Within RPBE//r²SCAN+rVV10, the reaction O-SiH(OH)2* + H2O → O-Si(OH)3* + H2 (co-reactant's ligand exchange; following O-H* + SiH(NMe2)3 → O-SiH(NMe2)2* + HNMe2 and then O-SiH(NMe2)2* + H2O → O-SiH(NMe2)(OH)* + HNMe2 and then O-SiH(NMe2)(OH)* + H2O → O-SiH(OH)2* + HNMe2; the grafted Si is bonded to one O of the surface) on hydroxylated α-cristobalite SiO2(101) (single silanols, 4.9 OH/nm²) (computational cell spanning 1.63 nm^2) (remark: not checked against measurements) is found to have a reactant adsorption energy (negative if bound) of -0.40 eV, an energy of the separated products relative to the separated reactants of -0.72 eV, an energy of reaction ΔE_r at the most favourable site studied (reactants and products both separated) of -0.80 eV, a relative energy of the adsorbed product state before desorption (separated reactants = 0) of -0.69 eV and a volatile by-product desorption energy of -0.03 eV.
Within r²SCAN+rVV10, the etch step (*Ge)3GeBr + HBr(g) → (*Ge)2GeBr2 + *GeH (HBr breaking the Ge-Ge back bond) on hydrogen-terminated germanium (111) with one Ge-H bond per top-layer atom (lateral cell size: 1.25 nm²) (remark: not checked against measurements) is found to have a reactant adsorption energy (negative if bound) of -0.23 eV and an energy of the product state with respect to the non-interacting reactants of 0.48 eV.
The reaction N-H* + ScCp3 → N-Sc(C5H5)2* + CpH (first ligand exchange) on NH2/NH-terminated β-Si3N4(0001) (6.0 and 6.0 nm⁻², respectively) (computational cell spanning 1.50 nm^2) was studied in RPBE//r²SCAN+rVV10 (remark: not checked against measurements; a ligand has slipped in that state), where its reactant adsorption energy (negative if bound) equals 0.96 eV.
Within HSE06-D3(BJ)//r²SCAN+rVV10 with a ωB97M-V cluster correction, the reaction Si-H* + BEt3 → Si-BEt2* + C2H6 (ligand exchange on a hydrogen-ended surface) on H-saturated Si(100)-2×1 (two H per dimer, one on each Si) (computational cell spanning 1.18 nm^2) (remark: not checked against measurements) is found to have a reactant adsorption energy (negative if bound) of -0.55 eV, an energy of the separated products relative to the separated reactants of -0.27 eV, a relative energy of the adsorbed product state before desorption (separated reactants = 0) of -0.48 eV and a volatile by-product desorption energy of 0.21 eV.
Within r²SCAN+rVV10, the reaction Co(CO)3(NO) → Co(CO)2(NO)* + CO (neutral ligand's displacement) on hydroxylated α-Al2O3(0001) surface (15.3 bridging OH nm⁻²) (1.37 nm² simulation cell) (remark: not checked against measurements) is found to have an adsorption energy before reaction (negative if bound) of -0.51 eV, an overall reaction energy, from separated reactants to separated products of 0.50 eV, an energy of reaction from isolated reactants to isolated products, at the best site identified of 0.45 eV, an energy change from separated reactants to products still adsorbed on the surface of 0.26 eV and an energy of desorption of the gaseous product of 0.24 eV.